DFT results

Q: What does r2SCAN+rVV10, from the optical spectrum give for cubic BiSb4S8 [#216]?
A: The plasma frequency of the Drude term is 1.08 eV.

Task: estimate the PBEsol result for trigonal Li2In3Ge3 [#164].
Answer: bulk modulus B0 47 GPa